First-principles data

With r2SCAN meta-GGA, we obtain for PdTiAs [Pnma, no. 62] a net magnetization of 0.31 Bohr magnetons per atom.
With r2SCAN meta-GGA, we obtain for SrHgCdF6 [P-31c] an average Bader volume of Sr of 17.9 Å^3, an average Bader volume of Hg of 18.9 Å^3, an average Bader volume of Cd of 14.5 Å^3 and an average Bader volume of F of 16.8 Å^3.
With r2SCAN+rVV10, we obtain for Sr2AgAs2 [C2/m] a L* of 70, an a* of -2, a b* value of 0.00 and a C* value in CIELAB color space of 2.
Calculations on SrGe₃Cl₈ [Cm, no. 8] with r2SCAN+rVV10 shifted to the HSE06 gap yield a static refractive index n(0) of 2.06, an ion-clamped dielectric constant of 4.24, a n at 589 nm of 2.18, a long-wavelength birefringence of 0.304, a Δn at 589 nm of 0.442 and an Abbe number of 11.
Calculations on GaY₈P₃Te₄ [R3̄m, no. 166] with r2SCAN+rVV10 yield an average Bader volume of Y of 16.2 Å^3, an average Bader volume of Ga of 34.1 Å^3, an average Bader volume of P of 32.2 Å^3 and an average Bader volume of Te of 39.5 Å^3.
With r2SCAN meta-GGA, we obtain for Mn₂WV₃ [P4/mmm, no. 123] an optical absorption per unit volume of a small spherical particle in water between 400 and 700 nm of 10 μm²/μm³ and an optical absorption per unit volume of a small spherical particle in water between 700 and 1350 nm of 3.6 μm²/μm³.
With r2SCAN meta-GGA, we obtain for NiAg₂O₂ [C2/m, no. 12] a formation energy from the elements of -0.61 eV atom⁻¹.
With r2SCAN+rVV10 shifted to the HSE06 gap, we obtain for LaI₂F [P6₃/mmc, no. 194] a static refractive index n(0) of 2.09, an ion-clamped dielectric constant of 4.35, a n at 589 nm of 2.16, a long-wavelength birefringence of 0.060, a Δn at 589 nm of 0.068 and an Abbe number of 19.
Calculations on Ba2Zn2SnAs4 [C2/m] with r2SCAN+rVV10 yield a formation energy from the elements of -0.75 eV atom⁻¹.
With HSE06 hybrid DFT, we obtain for ScMgKCl₆ [P3̄1c, no. 163] a computed direct band gap of 5.80 eV and a computed Eg (with SOC) of 5.76 eV.
Calculations on ordered Mg₀.₂₅Zn₀.₇₅CO₃ [R3̄, no. 148] with r2SCAN meta-GGA yield a modulus of hydrostatic compression of 126 GPa.
Calculations on CdLiCsBr₄ [P2₁/m, no. 11] with r2SCAN+rVV10 yield a Vzz at the Cs nucleus of -2.98 ×10²¹ V/m², an asymmetry parameter of the electric field gradient at Cs of 0.12, a magnitude of the Cs quadrupole coupling constant of 0.247 MHz, a position of the highest-frequency peak in the cesium NQR spectrum of 0.053 MHz, a Vzz at the Li nucleus of 0.027 ×10²¹ V/m² and an asymmetry parameter of the electric field gradient at Li of 0.83.
Calculations on La2RhGa10 [I4/mmm] with r2SCAN meta-GGA yield a 5d-projected electron count per La site in the occupied bands of 2.1, an occupied La 5d band centre relative to EF of -2.70 eV, a 4f-projected electron count per La site in the occupied bands of 0.2, an occupied La 4f band centre relative to EF of -1.36 eV, a 4d-projected electron count per Rh site in the occupied bands of 8.4 and an occupied Rh 4d band centre relative to EF of -2.68 eV.
Calculations on IrRhCrW [Pmmm, no. 47] with r2SCAN meta-GGA yield a D(EF) of 0.46 per eV per atom.
With r2SCAN+rVV10, we obtain for AcFrSe₂ [R3̄m, no. 166] a valence-band separation Ev1 − Ev2 of 0.00 eV.
Calculations on CuRh₄La [P6̄m2, no. 187] with r2SCAN meta-GGA yield an elastic tensor component C11 of 257 GPa, an elastic tensor component C12 of 135 GPa, an elastic tensor component C13 of 114 GPa, an elastic tensor component C33 of 322 GPa and an elastic tensor component C44 of 67.2 GPa.
Calculations on ZnRbCsI₄ [P2₁/m, no. 11] with r2SCAN+rVV10 yield a formation energy from the elements of -1.33 eV atom⁻¹.
With r2SCAN meta-GGA, we obtain for LaRhGa2 [Cmmm] a plasma frequency of 4.31 eV, an rms electron group velocity at EF of 4.69 ×10⁵ m/s, a resistivity–mean free path product (ρλ) of 13.3 ×10⁻¹⁶ Ω m², a lowest plasma frequency ωp of 2.96 eV, an ωp,max of 5.09 eV and a ρ × λ (best axis) of 9.77 ×10⁻¹⁶ Ω m².
With r2SCAN+rVV10, we obtain for Cs2La2HfSe6 [C2/m] an electron m* (∥ b) of 0.46 m0, an electron effective mass me* at 7° to [101] of 0.86 m0 and an electron effective mass me* at 4° to [101̄] of 2.5 m0.
With r2SCAN+rVV10, we obtain for Y₂Sb₂O [C2/m, no. 12] an Y 4d contribution to N(EF) in states per eV per Y atom of 0.20, a Sb 5s contribution to N(EF) in states per eV per Sb atom of 0.016, a Sb 5p contribution to N(EF) in states per eV per Sb atom of 0.20 and an O 2p contribution to N(EF) in states per eV per O atom of 0.014.
Calculations on W₃UK₂O₁₂ [R3̄m, no. 166] with r2SCAN+U yield a computed VBM-to-CBM gap of the insulating spin channel of 3.03 eV.
With r2SCAN meta-GGA, we obtain for the 99Ru Mössbauer parameters of IrRu₂W [Ama2, no. 40] an average isomer shift relative to Ru metal of -0.02 mm/s.
Calculations on Cs2TmLuO4 [P-3m1] with r2SCAN meta-GGA yield an electron density-of-states effective mass of 1.2 m0, an effective density of states in the conduction band at 300 K of 3.2e+19 cm⁻³, an energy difference between the first and second conduction bands of 0.29 eV, an effective mass of holes of 2.8 m0, a mdh* of 2.7 m0 and an effective density of states in the valence band at 300 K of 1.1e+20 cm⁻³.
Calculations on CuYKS₃ [P2₁/m, no. 11] with r2SCAN+rVV10 yield an unscreened plasma energy of the conduction electrons of 1.59 eV, a lowest bare plasma energy over all polarisations of 0.55 eV, an energy of the lowest plasmon mode of 1.25 eV, a width of the transparency window above the plasmon of 0.59 eV, a solar energy absorption of an opaque layer of 81 % and a visible light transmittance of a 10 nm film of 83 %.
Calculations on Bi₂CsS₄ [P1̄, no. 2] with r2SCAN+rVV10 yield an occupied S 3p band centre relative to the VBM of -2.27 eV.
Calculations on Cs₂SeCl₄ [I4/mmm, no. 139] with r2SCAN+rVV10 shifted to the HSE06 gap yield a static refractive index n(0) of 1.81, an ion-clamped dielectric constant of 3.27, a n at 589 nm of 1.87, a long-wavelength birefringence of 0.327, a Δn at 589 nm of 0.383 and an Abbe number of 19.
Calculations on Zr6Bi2Sb [P-62m] with r2SCAN meta-GGA yield an elastic tensor component C11 of 152 GPa, an elastic tensor component C12 of 99.1 GPa, an elastic tensor component C13 of 81.9 GPa, an elastic tensor component C33 of 142 GPa and an elastic tensor component C44 of 49.2 GPa.
With r2SCAN meta-GGA, we obtain for Pb4LaSb3O13 [R3m] a 4f-projected electron count per La site in the occupied bands of 0.2, an occupied La 4f band centre relative to the VBM of -1.66 eV, a 5s-projected electron count per Sb site in the occupied bands of 0.7, an occupied Sb 5s band centre relative to the VBM of -8.17 eV, a 5p-projected electron count per Sb site in the occupied bands of 1.1 and an occupied Sb 5p band centre relative to the VBM of -4.70 eV.
Calculations on MnCuIO₆ [P4₂nm, no. 102] with r2SCAN meta-GGA yield a 2p-projected electron count per O site in the occupied bands of 4.9 and an occupied O 2p band centre relative to the VBM of -4.52 eV.
With r2SCAN meta-GGA, we obtain for GaMgFrF₆ [Imma, no. 74] an electron effective mass of 0.49 m0.
Calculations on Pt₅Ni₅Mo₂ [C2/m, no. 12] with r2SCAN meta-GGA yield a Mo 4d contribution to N(EF) in states per eV per Mo atom of 1.14, a Ni 3d contribution to N(EF) in states per eV per Ni atom of 0.93 and a Pt 5d contribution to N(EF) in states per eV per Pt atom of 0.48.
Calculations on Ag₂NiCa₈ [C2/m, no. 12] with r2SCAN meta-GGA yield a Vzz at the Ni nucleus of -1.60 ×10²¹ V/m², an asymmetry parameter of the electric field gradient at Ni of 0.49, a magnitude of the Ni quadrupole coupling constant of 6.28 MHz, a position of the highest-frequency peak in the nickel NQR spectrum of 3.27 MHz, a Vzz at the Ag nucleus of -3.29 ×10²¹ V/m² and an asymmetry parameter of the electric field gradient at Ag of 0.91.